Simulation summary

ordered VGa0.5Al2.5 (P4/mmm, tetragonal) | r2SCAN | E_form -0.32 eV per atom
ordered Ta0.5Nb0.5O2Br (P21/m, monoclinic) | r²SCAN+rVV10 | energy separation between the highest and second-highest valence bands at the VBM k-point 0.36 eV | minimum energy separation to the next conduction band for states near the CBM 0.20 eV | smallest energy separation to the next band among states near the valence band maximum 0.05 eV | mean in-plane effective mass of electrons me* 0.36 mₑ
Ir2ZnGe3 (Pn-3m) | r2SCAN | energy width of the hyperbolic regime 0.00 eV | plasma energy (minimum over polarisation directions) 4.84 eV | polarization contrast in reflectance at 800 nm 0 points
MoReAl2Ge2 (P4mm, tetragonal) | isotropic Eliashberg theory in PBEsol | superconducting transition temperature from isotropic Eliashberg theory 0.0 K
Li7BaZn4 (P-3m1, trigonal) | r2SCAN | maximum local magnetic moment 0.17 μ_B | saturation magnetization 0.02 T | magnitude of the spin polarization at the Fermi level 13 % | magnetic energy difference ΔE = E_other − EFM (lowest-energy other order) 46.8 meV per magnetic atom
Na2Li2Cu4S5 (R-3m, rhombohedral) | r²SCAN, from the optical spectrum | free-carrier plasma energy 3.01 eV
MgPd2Sn (Fm-3m), wavelength: 633, thickness: 10 | PBEsol | plasma energy (minimum over polarisation directions) 7.38 eV | ratio of the second-largest to the largest principal plasma energy 1 | optical transmission window width above the lowest-energy plasmon 0.00 eV | power reflection coefficient at 633 nm 54 % | LSPR quality factor −ε′/ε″ (λ = 633 nm) 1.06 | CIE L* 58
ScMgH4 (P4/mmm, tetragonal) | phonons alone in PBEsol, at 300 K | electron mean free path at 300 K 10.5 nm
B6Bi (Pm-3m, cubic) | r2SCAN | volume per atom 10.7 Å³ per atom
Rb2LiScCl6 (Fm-3m, cubic) | an independent-particle absorption spectrum (r²SCAN+rVV10, shifted to HSE06's gap) | birefringence at a wavelength of 589 nm 0.000 | n(589 nm) 1.76 | computed energy of the absorption threshold above the fundamental gap 0.11 eV
K2Nb4O11 (Cm, monoclinic) | r2SCAN | volume per atom 14.2 Å³ per atom
HfS3 (P21/m), temperature: 600, doping: 21 | a relaxation time of 10 fs in r²SCAN with spin-orbit coupling | peak thermoelectric power factor (PF) for electrons at 600 K with a constant relaxation time of 10 fs 29.1 μW/(cm K²) | power factor S²σ at optimal hole doping at 600 K for a relaxation time of 10 fs 34.2 μW/(cm K²)
Sr2CoH6I (R3m, rhombohedral) | r²SCAN+rVV10 | E_form -0.76 eV per atom
K3NbS4 (I-43m, cubic) | HSE06 | volume per atom 29.8 Å³ per atom
Sn2SeI2 (P-3m1, trigonal) | r²SCAN+rVV10 | net magnetization 0.00 Bohr magnetons per atom
RbAlF4 (P4/mbm) | r2SCAN (remark: without LO-TO splitting) | maximum zone-center phonon frequency (no LO-TO splitting) 678 cm^-1
Mg6SbPN2 (I-42m) | r2SCAN | ε∞ 8.87 | wavenumber of the lowest optical phonon at the Γ point 29 cm^-1 | highest phonon frequency at Γ with the non-analytical term correction 583 cm^-1 | mean polar phonon frequency 41 cm^-1
RbTlO(CO3) (Pm, monoclinic) | r2SCAN | E_form -1.37 eV per atom
Ca2YbIn2H2 (I4/mmm) | PBEsol | ρph(300 K) along the most conductive axis 21.61 uOhm cm | resistivity anisotropy ρ_max/ρ_min 4.44 | phonon-limited electrical resistivity at 77 K from the Ziman formula 6.62 uOhm cm | phonon-limited TCR at 300 K 0.34 % per K
Rb4ZnSbCl3 (Pmn21, orthorhombic) | HSE06 | net magnetization 0.00 Bohr magnetons per atom
ErNb4C5 (R-3m, rhombohedral) | isotropic Eliashberg theory in r²SCAN | superconducting transition temperature from isotropic Eliashberg theory 16.4 K
LiCaBi (Pnma, orthorhombic) | r²SCAN+rVV10 | volumetric mass density 5.53 g/cm^3 | ΔE vs. competing phases -85 meV/atom | cohesion energy 3.10 eV per atom
ScSeCl (Pmmn, orthorhombic), temperature: 600, doping: 21 | r²SCAN's bands with HSE06's correction to the gap (with spin-orbit coupling) | computed band gap with SOC (negative for band overlap) 2.17 eV
Ti3PdO (Pm-3m, cubic) | r²SCAN+rVV10 | Ti quadrupolar asymmetry parameter ηQ 0.00 | ⁴⁹Ti quadrupole coupling constant 9.30 MHz
Tl4SrV2O8 (I41/a) | r²SCAN+rVV10 | computed smallest valence-to-conduction band separation at the same k-point 3.12 eV
Rb3CuS2 (R-3c, rhombohedral) | r²SCAN+rVV10 | volumetric mass density 3.17 g/cm^3 | ΔE vs. competing phases -32 meV/atom | cohesion energy 3.19 eV per atom
Ba2PdTl (P-3m1, trigonal) | r2SCAN | net magnetization 0.03 Bohr magnetons per atom
In2ZrBr3Cl3 (P1, triclinic) | r²SCAN+rVV10 | volume per atom 29.6 Å³ per atom
LiPd4InSi (P4/mmm) | PBEsol | square-wire resistivity ρ (w = 8 nm, T = 300 K) 15.5 uOhm cm
NaBa2NH2 (P-3m1, trigonal) | r²SCAN+rVV10 | computed energy gap 1.41 eV
Rb3Cl2 (R-3m, rhombohedral) | r²SCAN, from the optical spectrum | free-carrier plasma energy 1.93 eV
mercuric chromate (HgCrO4) (I41/amd, tetragonal) | r²SCAN+rVV10 | computed energy gap 2.14 eV